First-principles data

Crystal	Case	Functional	Remark	Arrhenius activation energy of the reaction from the adsorbed state at 250 °C [eV]	log10 of the rate constant from the adsorbed state in s⁻¹ at 250 °C	log10 of the reverse rate constant in s⁻¹ at 250 °C	Base-10 logarithm of the per-site forward rate in s⁻¹ at 250 °C, assuming no reverse reaction
a-Ta2O5 slab with 4.7 surface OH per nm²	reaction O-H* + Ru(EtCp)2 → O-Ru(EtCp)* + EtCpH (Ru(EtCp)2 = bis(ethylcyclopentadienyl)ruthenium) at a full inhibitor layer of trimethoxy(propyl)silane (bound by Si(nPr)(OMe)3 + H* → SiC5H13O2* + CH4O; 1.6 per nm²), less one molecule per cell,, surface cell area 1.27 nm², p = 10 Pa	transition-state theory on optB88-vdW//r²SCAN+rVV10	not checked against measurements; from a constrained structure, not a true saddle; one patch of a glass that a learned potential made; the slab has a lower form; with estimated vibrations	0.91	3.3	9.6	1.0